Simulation summary

[r²SCAN] interstitial chlorine in amorphous gallium zinc oxide (Ga:Zn = 1:2), charge -1, as a chloride ion, with Cl bonded to Zn at 2.23 Å, Zn at 2.55 Å, Zn at 2.76 Å, Zn at 2.85 Å (remark: a learned potential made the glass): highest harmonic LVM wavenumber of the defect in a rigid host = 262 cm^-1, net atomic charge of that Cl from Bader analysis = -0.65 e
[transition-state theory on r²SCAN+rVV10] bare Cu(111), reaction HfCl4 → HfCl3* + Cl* at a full inhibitor layer of butyl(dimethylamino)dimethylsilane (bound by SiMe2(nBu)(NMe2) → SiC8H20N* + ½ H2; 1.3 per nm²), less one molecule per cell,, 1.48 nm² cell, gas at 10 Pa (remark: not checked against measurements; with estimated vibrations): kB T² d ln k/dT for the reaction from the adsorbed state at 250 °C = 0.16 eV, log10(A / s⁻¹) for the reaction from the adsorbed state at 250 °C = 13.1, log10 of the rate constant from the adsorbed state in s⁻¹ at 250 °C = 11.6, log10 of the rate constant of the reverse reaction in s⁻¹ at 250 °C = 11.7, log10(r_fwd / s⁻¹) per site at 250 °C, reverse reaction neglected = 4.1
[PBEsol ΔSCF on HSE06 geometries] amorphous Al2O3 on an amorphous SiO2 substrate, Si atom (bonded to 4 O at 1.58 to 1.71 Å; 2.6 Å from the defect's centre; 0.1 Å into the amorphous Al2O3 from the interface) at an O vacancy (charge +2; 0.5 Å into the amorphous SiO2 from the interface) in a stack (remark: atoms' shifts narrowly missed their lab check; one small model of the interface; the frozen core made Si's shifts 12% too large in test molecules; includes this model's interface dipole): silicon 2p binding energy minus its average over the interior of the amorphous SiO2 lacking the defect = 1.60 eV, silicon 2p chemical shift excluding final-state screening, referred to the average photoemission line inside the amorphous SiO2 film without the defect = 1.86 eV, final-state term in ΔEB(Si 2p), taking the interior mean of the defect-free amorphous SiO2 as zero = -0.26 eV
[harmonic transition-state theory on RPBE//rev-vdW-DF2] reaction NiO(EtCp)* → NiO* + (EtCp)* on Ni(111) (remark: the saddle has no imaginary mode on a rigid slab; close to its periodic image, so may depend on the cell's size; DFT didn't follow the whole path): decadic logarithm of the forward rate coefficient in s⁻¹ at 200 °C = -0.9, decadic logarithm of the forward rate coefficient in s⁻¹ at 300 °C = 1.4, decadic logarithm of the forward rate coefficient in s⁻¹ at 400 °C = 3.0, 300 °C reverse rate constant per site at unit coverages, log10(k/s⁻¹) = 8.1
[PBEsol + Boltzmann transport with a constant mean free path] tetragonal SrAu2Sn2 (space group P4/nmm), r2SCAN-relaxed structure (remark: not checked against measurements): transverse ordinary magnetoresistance Δρ/ρ0 (three-axis mean, B × mean free path = 100 T·nm) = 3.3 %, transverse ordinary magnetoresistance Δρ/ρ0 (three-axis mean, B × mean free path = 1000 T·nm) = 69 %, longitudinal orbital magnetoresistance Δρ/ρ at Bℓ = 100 T nm, averaged over three axes = 1.4 %, longitudinal orbital magnetoresistance Δρ/ρ at Bℓ = 1000 T nm, averaged over three axes = 19 %
[HSE06 (partly with r²SCAN force constants) + T-matrix and Boltzmann transport] bixbyite indium(III) oxide, F_O, charge state +1, free-carrier scattering neglected, defect concentration 1 × 10²⁰ cm⁻³, T = 300 K, RTA (remark: the same calculation in r2SCAN missed its lab check on dopants that give free carriers; the defect's scattering is probably a little low; the change in the bonds probably reaches beyond the atoms calculated): phonon frequency at 50% cumulative lattice thermal conductivity = 1.5 THz, MFP below which phonons contribute 50% of the lattice thermal conductivity = 130 nm
[RPBE//rev-vdW-DF2] Mo(CO)6 on Mo(111) (remark: the same calculation in rev-vdW-DF2 missed its lab check): binding energy to the surface (negative if bound) = -1.82 eV, formation energy referenced to solid Mo and gas-phase CH4, H2O and H2 = 9.95 eV
[RPBE] Si dangling bond back-bonded to two N and one O near the Si4O5N2/Si(001) interface, 1.9 Å into the amorphous Si4O5N2 from interface 1, total charge 0, reaction: Si-H + HCl → Si-Cl + H2 (remark: one path at one site in one model; not checked against measurements): initial-state energy relative to the isolated neutral passivated site and gas-phase HCl = 0.38 eV, TS energy vs. isolated neutral passivated site + HCl(g) = 2.19 eV, relative energy of the final state (zero = neutral passivated site alone + HCl gas) = 0.10 eV, E(separated products) − E(separated reactants) = -0.08 eV
[r²SCAN] a-GaZnO (Ga:Zn = 1:5), O atom (bonded to 1 Ga and 2 Zn; 3.63 Å from the defect) at interstitial H (charge -1; as H on metal; nearest metals Zn at 1.6 Å, Zn at 1.8 Å, Zn at 1.9 Å, Zn at 3.3 Å and Zn at 3.4 Å) (remark: not checked against measurements; a learned potential made the glass; usually not the lowest form at this charge; without the cell's charged background, about 0.2 eV higher per unit of positive charge; with the core hole its sign may differ): O 1s BE shift (initial state only) vs. mean O BE of the defect-free film = -0.11 eV, O 1s binding energy shift without final-state effects, relative to the same atom in the absence of the defect = 0.04 eV
[r²SCAN] Zn substituting for Al at the Σ3 (112)[1-10] symmetric tilt grain boundary in RuAl with the CsCl structure, solute concentration at the boundary of 1 atom/0.87 nm² (remark: not checked against measurements; the host has moments that may be an artifact): segregation energy at the most stable site, relative to a substitutional site in bulk RuAl (negative = favorable segregation) = -0.29 eV
[GGA-PBEsol] Ca-alloyed SrHfO3 perovskite with 4 Ca on the Sr sublattice per 8 formula units, one quasi-random cell, stress-free, space group Pm (remark: not checked against measurements): calculated band gap = 4.30 eV
[rev-vdW-DF2] reaction cyclo[CH(SiH3)CHCHCHCH]* → cyclo[CH(SiH2)CHCHCHCH]* + H* on Si-terminated hexagonal MoSi2(10-11) (remark: this method missed its lab check; the saddle is mainly another motion than the bond's breaking): activation energy from the adsorbed reactant = 0.57 eV, ETS − E(gas-phase reactant) = -0.62 eV
[RPBE//rev-vdW-DF2] SiH3Cl_ads → SiH2Cl_ads + H_ads on silicon-terminated Mo5Si3(110) (remark: the barrier may be too low, as DFT didn't follow the whole path; it probably has a faster way to split): activation energy from the adsorbed reactant = 0.01 eV, ETS − E(gas-phase reactant) = -0.55 eV
[PBEsol on rescaled r²SCAN geometries] Ir (space group Fm-3m), free-standing 0.77 nm thick (100) film, 4 atomic layers, with 6.7 O atoms/nm² adsorbed in an ordered layer on the top face, 300 K, current along [001] (remark: not checked against measurements): ballistic conductance per unit width for a Fermi level shift of -0.2 eV = 15.4 G₀/nm, ballistic conductance per unit width for a Fermi level shift of -0.1 eV = 15.1 G₀/nm, ballistic conductance per unit width for a Fermi level shift of +0.1 eV = 14.0 G₀/nm, ballistic conductance per unit width for a Fermi level shift of +0.2 eV = 13.8 G₀/nm
[ωB97X-D3(BJ)] gaseous SiCl3(Me-amd)⁻, doublet, anion of: trichloro(N,N'-dimethylacetamidinato)silane: q_Hirshfeld(Si) = 0.34 e, least positive Hirshfeld partial charge among the chlorine atoms = -0.29 e, most positive stockholder (Hirshfeld) charge of any Cl atom = -0.23 e, Hirshfeld charge on the N,N'-dimethylacetamidinato ligand = -0.58 e, Hirshfeld spin population ρ_spin(Si) = 0.06, min. Hirshfeld spin on one Cl atom = 0.01
[rev-vdW-DF2//r²SCAN+rVV10] HF on fluorinated anatase TiO2(101), 5.2 terminal + 5.2 bridging F per nm², adsorbed as the whole molecule, 0.86 per square nanometre (remark: not checked against measurements): ΔE_ads (negative means binding) = -0.19 eV
[harmonic transition-state theory on rev-vdW-DF2] surface reaction Co(TMEDA)Cl2(ads) + AlH2(ads) → Co(TMEDA)Cl(ads) + AlH2Cl(ads) on CoAl(110) with Al/Co termination, tmeda: tetramethylethylenediamine (remark: this method missed its lab check on barriers; only an estimate, as no saddle converged; further bonds break past the saddle): log10(kf/s⁻¹) at 200 °C, per site at unit coverages = 4.1, log10(kf/s⁻¹) at 300 °C, per site at unit coverages = 5.6, log10(kf/s⁻¹) at 400 °C, per site at unit coverages = 6.7, 300 °C reverse rate constant per site at unit coverages, log10(k/s⁻¹) = -7.6
[LC-ωPBE-D3(BJ)/SMD//B3LYP-D4 with no outer waters] the aqueous equilibrium [TiO(OH)4]²⁻ + C6H8O7 ⇌ [Ti(C6H5O7)(OH)3]²⁻ + 2 H2O, ligand, in any protonation state: citrate (remark: not checked against measurements, and ωB97M-V/SMD's mean absolute error on binding constants is 8.1 log units): base-10 logarithm of the equilibrium constant at 25 °C = 31.2
[PBE0-D3(BJ)//ωB97X-D3(BJ)] gaseous AlMe3(PMe3), name: trimethyl(trimethylphosphine)aluminium (remark: not checked against measurements): vertical ionization energy = 8.43 eV, adiabatic ionization energy = 7.54 eV
[r²SCAN on r²SCAN+rVV10 geometries] α-cristobalite SiO2(101) slab with single (Q3) silanols at a coverage of 4.9 nm⁻², surface O atom (bonded to Si, and to Hf of the adsorbate; 0.3 Å below the adsorbate-free surface's top heavy atom) beside the adsorbed product of the step Hf-O-H* + LaCp3 → Hf-O-La(C5H5)2* + CpH (earlier: HfCl4 binds at O-H and loses Cl as HCl, then H2O replaces the grafted group's Cl with OH, releasing HCl (three times)), at a coverage of 0.61/nm² (remark: the product may have lower forms): Bader atomic charge q(O) in the electronic ground state = -1.46 e, Bader charge on O in the core-hole state, including the charge of the hole = -0.82 e
[ωB97X-D3(BJ)] TS(SiH(CH3)3 + SiH4 → CH3Si(CH3)2SiH3 + H2, gas-phase silylation), along the singlet reaction coordinate: H-Si distance (shorter breaking bond) = 1.80 Å, H-Si Mayer bond order (shorter breaking bond) = 0.45, H-Si distance (longer breaking bond) = 1.93 Å, H-Si Mayer bond order (longer breaking bond) = 0.34, Si···Si distance (forming bond) = 2.79 Å, Mayer bond order of the forming Si-Si bond = 0.50
[r²SCAN] zincblende silicon carbide, C_i, ground-state configuration in each charge state (remark: not checked against measurements): lowest diagonal component of the elastic dipole tensor in its principal axes, for charge state +1 and a Fermi level at the valence band edge (positive if it swells the crystal) = 8.5 eV, elastic dipole tensor, middle principal component, q = +1, EF at VBM, positive if the defect expands the lattice = 18.3 eV, maximum eigenvalue of the elastic dipole tensor Pij for q = +1 and EF = E_VBM (positive = expansive) = 24.4 eV
[rev-vdW-DF2//r²SCAN+rVV10] SiMe2Cl2 adsorbed on Si(100)-(2×1), with one H on each dimer atom, adsorbed as the whole molecule, 0.85 per square nanometre (remark: not checked against measurements): ΔE_ads (negative means binding) = -0.32 eV
[LC-ωPBE-D3(BJ)/SMD//B3LYP-D4] HF-mediated hydrolytic cleavage of the Si–F bond of SiH3-F in water, with 3 extra explicit water molecules and 1 M etchant, via an associative route (remark: this method missed its lab check; the change with temperature is unreliable): decadic logarithm of the Eyring–Polanyi rate per bond in s⁻¹ at 80 °C with etchant at 1 mol dm⁻³ = 2.7
[RPBE on rescaled PBEsol geometries] cubic cobalt (space group Fm-3m), free-standing (111) slab, 1.8 nm thick,, thickness of 9 atomic planes (remark: not checked against measurements): excess energy with respect to bulk at 0 K = 0.140 eV/atom, excess energy normalized by the nominal surface area at 0 K = 1.84 J m⁻²
[transition-state theory on HSE06-D3(BJ)//r²SCAN+rVV10] OH-terminated a-MoO3 (4.1 OH/nm²) as a model for molybdenum native oxide, reaction EtOH → OEt* + H* (by O-H scission; EtOH = ethanol), A = 1.46 nm², P = 10 Pa (remark: r2SCAN+rVV10 missed its lab check on sticking probabilities; a lower path may exist; one patch of a glass that a learned potential made; the product can fall back, so it assumes a further step that takes 1 s; with estimated vibrations): log₁₀ of the net reaction rate per surface site (s⁻¹) at 150 °C, side reactions ignored = -5.1, log₁₀ of the net reaction rate per surface site (s⁻¹) at 250 °C, side reactions ignored = -6.7, log₁₀ of the net reaction rate per surface site (s⁻¹) at 350 °C, side reactions ignored = -7.8, log₁₀ of the net reaction rate per surface site (s⁻¹) at 450 °C, side reactions ignored = -8.6
[PBEsol on HSE06 geometries] monoclinic hafnia (space group P21/c), F_O, charge 0, spin 1/2, on the O site with 3 Hf at a mean 2.08 Å, about C1 symmetry, nucleus: Hf with 7 O at 2.07 to 2.25 Å, 3.2 Å from the atom with the most spin: net unpaired spin inside the atomic Voronoi polyhedron = 0.135 electrons
[PBEsol (partly with r²SCAN force constants) + T-matrix and Boltzmann transport] zincblende GeSi, Se_Ge, ordered model, q = +2, n_def = 1×10²⁰ cm⁻³, without phonon-carrier scattering (remark: the same calculation in r2SCAN missed its lab check on dopants that give free carriers; from a small supercell, whose images affect the defect strongly; the real, disordered material conducts heat much less well): κL (300 K, defect mass perturbation only) = 108 W m-1 K-1, LTC at 300 K with the defect modelled solely by changes in interatomic force constants = 85.0 W m-1 K-1
[transition-state theory on rev-vdW-DF2//r²SCAN+rVV10 (no better than guessing on published processes)] bare Mo(110) as against amorphous InGaZnO4 with 6.9 × 10¹⁴ OH/cm², initial uptake of Mo(CO)6 with no inhibitor, partial pressure of the precursor: 10 Pa (remark: this method missed its lab check on sticking probabilities; first steps on ideal surfaces, not a film's selectivity; one patch of a glass that a learned potential made; the slab has a lower form; this approach missed its lab check on selectivity; uptake on Mo(110) may be too high): orders of magnitude by which uptake on Mo(110) is faster than on InGaZnO4 at 150 °C = 11.8, orders of magnitude by which uptake on Mo(110) is faster than on InGaZnO4 at 250 °C = 10.4, orders of magnitude by which uptake on Mo(110) is faster than on InGaZnO4 at 350 °C = 9.3
[rev-vdW-DF2] reaction Ir(Me-amd)(CO)2* → Ir(Me-amd)(CO)* + CO* on Si-terminated IrSi(011) (axes b < a < c), Me-amd: N,N'-dimethylacetamidinate (remark: this method puts whole depositions too far uphill): reaction energy for separately adsorbed reactants and products = -0.31 eV
[r²SCAN+rVV10 on r²SCAN geometries] Y atom dissolved interstitially in amorphous Si3N4, total charge +2, EF halfway between the band edges, sample mean over cells with the metal at each cell's lowest-energy site (remark: not checked against measurements; a learned potential made the glass; the guest binds to a flaw of the glass in some cells; charge or spin leaves the guest in some cells; an electronic state is unsure; the glass settled further in some cells): solution energy with bulk yttrium as the reference state = -0.91 eV, solution energy relative to an isolated Y atom = -5.24 eV
[ωB97X-D3(BJ)] gaseous MoO(NMe2), name: (dimethylamido)oxomolybdenum: d(Mo–O) = 1.676 Å, d(Mo–N) = 1.935 Å, N–Mo–O angle = 132 deg